Computed values

* As2TeS2 (space group C2/m), (40-1) surface: r2SCAN+rVV10 surface energy 0.27 J/m2
* Cr5SiB2(001) (space group I4/mcm): r2SCAN meta-GGA surface energy 2.54 J/m2
* CaBa2C6O6N6(0001) (space group R-3): r2SCAN meta-GGA surface energy 0.35 J/m2
* Al3CuHf2(12-32) (space group R-3m): r2SCAN+rVV10 surface energy 2.29 J/m2
* U2Co3Si (space group P63/mmc), (11-23) surface: r2SCAN meta-GGA surface energy 2.28 J/m2
* SnCa4S5(001) (space group I4/mmm): r2SCAN meta-GGA surface energy 0.33 J/m2
* SnZn2S4(101) (space group I-42m): r2SCAN meta-GGA surface energy 0.37 J/m2
* In4Ni4Sr3(110) (space group I-43m), non-spin-polarized: r2SCAN meta-GGA surface energy 0.82 J/m2
* orthorhombic SnMgN2(210): r2SCAN meta-GGA surface energy 1.87 J/m2
* LaPd2Sb2 (space group P4/nmm), (103) surface: r2SCAN meta-GGA surface energy 0.83 J/m2
* beta-FeB(210) (space group Pnma): r2SCAN meta-GGA surface energy 2.16 J/m2
* Pr3Rh7Pd2 (space group R-3m), (02-21) surface: r2SCAN meta-GGA surface energy 1.81 J/m2
* Lu4Ni2C5 (space group Pmm2), (010) surface, no spin: r2SCAN meta-GGA surface energy 1.81 J/m2
* stannite CdCu2GeS4(001): r2SCAN meta-GGA surface energy 0.38 J/m2
* Nb2AlC MAX phase (space group P63/mmc), (20-21) surface: r2SCAN meta-GGA surface energy 2.30 J/m2
* CdSnSbP (space group Cc), (110) surface: r2SCAN meta-GGA (remark: may be polar) surface energy 0.53 J/m2